Calculated properties

zinc-blende SiGe [F-43m] (+0.75% uniaxial strain along [110]) was studied in mBEEF, where its E_strain equals 0.401 meV atom⁻¹ and its uniaxial stress (tension positive) equals 0.952 GPa.
Within PET-OMAD-S+D3(BJ) (machine-learned potential), cinnabar (HgS) [P3221] (+3% (0001) biaxial strain) is found to have an E_strain of 5.327 meV atom⁻¹ and an avg. in-plane stress (+ = tension) of 1.252 GPa.